Within AM05, a neutral Tl-on-Bi antisite in TlBiF4 (P21) (24-atom cell, from the pure elements) (remark: doubtful: it includes the strain energy of another functional's geometry) is found to have an E_form of 2.32 eV. Within SevenNet-l3i5 (machine-learned potential), Fᵢ× in wurtzite GaN (36-atom supercell, N-rich conditions) is found to have an E_form of 0.16 eV. Within DFT (LDA), Bi_Sb× in a sheet of BiS₄SbSn (28-atom supercell, referenced to the pure elements) is found to have an E_form of -0.32 eV. Within PET-OMat-S (machine-learned potential), V_Se× in AgSe (F4̄3m) (32-atom supercell, Ag-rich conditions) is found to have an E_form of 0.02 eV. Within DFT-PBEsol, a neutral Hf vacancy in a sheet of HfSe2 (36-atom cell, Hf-rich) (remark: doubtful) is found to have an E_form of 7.26 eV. V_F× (site 1 of 3) in ordered Mg₀.₇₅Zn₀.₂₅F₂ (Immm) (36-atom supercell, referenced to the pure elements) was studied in RPBE (remark: doubtful: it includes the strain energy of another functional's geometry), where its E_form equals 6.57 eV. V_Mg× in Au₃Mg₂ (P3̄m1) (30-atom supercell, Mg-rich conditions) was studied in DFT-PBE (remark: doubtful: it includes the strain energy of another functional's geometry), where its E_form equals 1.65 eV. Cuᵢ× in HfI₂N₂Zr (R3m) (24-atom supercell, referenced to the pure elements) was studied in DFT-PBE (remark: doubtful: it includes the strain energy of another functional's geometry), where its E_form equals 1.97 eV. Within DFT-r2SCAN, V_Mo× in MoTi (Cmmm) (32-atom supercell, Mo-rich conditions) (remark: doubtful: it includes the strain energy of another functional's geometry) is found to have an E_form of 2.56 eV. Ge_Si× (site 2 of 3) in GeN₈Si₃Sn₂ (Pm) (28-atom supercell, referenced to the pure elements) was studied in DFT-PBE (remark: doubtful: it includes the strain energy of another functional's geometry), where its E_form equals 2.35 eV. S_Sn× in 2H-S₂Sn (P3̄m1) (27-atom supercell at +1% equibiaxial strain parallel to (0001), Sn-rich growth conditions) was studied in PBE+D3(BJ), where its E_form equals 3.65 eV. Within SCAN, Geᵢ× in ordered Si₀.₅Ge₀.₅ (P3m1) (biaxial ε∥ = +1.5% in (0001) ({111} in cubic indices), 24 atoms/cell, Ge-rich chemical potentials) (remark: doubtful: it includes the strain energy of another functional's geometry) is found to have an E_form of 3.66 eV.